First-principles data

| formula | symmetry | method | result |
|---|---|---|---|
| tetragonal Cu2MgCl4 | I-42m | HSE | density 2.966 g/cm³; mean distance to the nearest neighbour 2.352 Å; lattice constant a 5.507 Å; lattice constant c 10.82 Å; mean distance from the Mg site to its 4 nearest neighbours 2.350 Å |
| rhombohedral CaAu4Sb2 | R-3m | r²SCAN | density 11.18 g/cm³; mean distance to the nearest neighbour 2.794 Å; lattice constant a 4.692 Å; lattice constant c 25.04 Å; mean distance from the Ca site to its 14 nearest neighbours 3.378 Å |